Computed values

Task: estimate the r2SCAN meta-GGA result for Zr3NbGa2C2 [P3m1].
Answer: lattice parameter a 3.280 angstrom, lattice constant c 13.98 angstrom, density 6.755 g/cm3, average nearest-neighbor distance ⟨d_NN⟩ 2.427 angstrom and minimum nearest-neighbour distance 2.222 angstrom

Q: What does r2SCAN meta-GGA give for cubic InRh7 [No. 225]?
A: The lattice parameter a is 7.713 angstrom.

Q: What does r2SCAN meta-GGA give for triclinic La5Ru2 [No. 2]?
A: The lattice parameter a is 6.857 angstrom, the unit cell dimension b is 7.300 angstrom and the lattice constant c is 9.109 angstrom.

Q: What does HSE06 hybrid DFT give for Se(O) (site 2 of 3) in orthorhombic Ba2O5Sc2 [No. 55] (site fraction 1/20)?
A: The lattice parameter a is 5.989 angstrom, the unit cell dimension b is 11.78 angstrom, the lattice constant c is 4.165 angstrom, the mean dopant-site bond length (CN = 2) is 2.497 angstrom and the relative change in volume per atom is 4.873 %.

Q: What does r2SCAN meta-GGA give for tetragonal Cd5SSe4 [No. 87]?
A: The lattice parameter a is 8.925 angstrom, the lattice constant c is 5.650 angstrom, the density is 6.715 g/cm3, the average nearest-neighbor distance ⟨d_NN⟩ is 2.779 angstrom and the average distance d_avg from Se to the 6 nearest atoms is 2.838 angstrom.

Q: What does HSE06 hybrid DFT give for Ge(Bi) (site 2 of 2) in rhombohedral BiO6Y3 [No. 148] (site fraction 1/4)?
A: The lattice parameter a is 9.548 angstrom, the lattice constant c is 11.46 angstrom, the mean dopant-site bond length (CN = 6) is 2.142 angstrom and the relative change in volume per atom is -2.407 %.

Q: What does r2SCAN meta-GGA give for cubic La2O4Sr [No. 227]?
A: The lattice parameter a is 10.32 angstrom.

Task: estimate the r2SCAN meta-GGA result for Nb(Ti) (15-fold site) in hexagonal Si3Ti5 [No. 193] (with 10% niobium).
Answer: lattice parameter a 7.461 angstrom, lattice constant c 5.106 angstrom, mean dopant-site bond length (CN = 15) 3.001 angstrom and relative change in volume per atom 0.217 %

Q: What does r2SCAN meta-GGA give for Pb(Ge) in tetragonal Cu6Ge2Y [No. 123] (site fraction 1/8)?
A: The lattice parameter a is 4.055 angstrom, the lattice constant c is 8.098 angstrom, the mean dopant-site bond length (CN = 5) is 2.592 angstrom and the relative change in volume per atom is 2.530 %.

Task: estimate the r2SCAN meta-GGA result for Mn(Sc) in rhombohedral AgF6Rb2Sc [No. 148] (site fraction 1/4).
Answer: lattice parameter a 6.196 angstrom, lattice constant c 15.13 angstrom, mean dopant-site bond length (CN = 6) 1.944 angstrom and relative change in volume per atom -1.438 %

Q: What does r2SCAN meta-GGA give for S substituting for B (site 2 of 2) in TaNb2AlB8 [P6/mmm] (1 in 32)?
A: The lattice parameter a is 3.070 angstrom, the lattice constant c is 13.85 angstrom, the mean dopant-site bond length (CN = 3) is 2.013 angstrom and the relative change in volume per atom is 3.966 %.

Task: estimate the r2SCAN meta-GGA result for tetragonal CHfNZr [No. 99].
Answer: lattice parameter a 3.264 angstrom and lattice constant c 13.86 angstrom

Task: estimate the r2SCAN meta-GGA result for Bi substituting for Sn in Au3SnSb2 [I4/mmm] (1 in 5).
Answer: lattice parameter a 4.029 angstrom, lattice constant c 17.25 angstrom, mean dopant-site bond length (CN = 6) 2.942 angstrom and relative change in volume per atom 0.510 %

Task: estimate the r2SCAN meta-GGA result for monoclinic AlI4Tl [No. 14].
Answer: lattice parameter a 8.176 angstrom, unit cell dimension b 8.076 angstrom and lattice constant c 16.30 angstrom

Task: estimate the r²SCAN+D3(BJ) result for monoclinic MoReS4 [No. 6].
Answer: lattice parameter a 6.392 angstrom, unit cell dimension b 3.099 angstrom and lattice constant c 11.26 angstrom

Q: What does r2SCAN meta-GGA give for orthorhombic Mo8TaTi3 [No. 71]?
A: The lattice parameter a is 4.451 angstrom, the unit cell dimension b is 8.895 angstrom and the lattice constant c is 9.610 angstrom.